Calculated properties

Co2La6Pd in P-31m, No. 162 was studied in HISS, where its V/N equals 33.9 A^3/atom.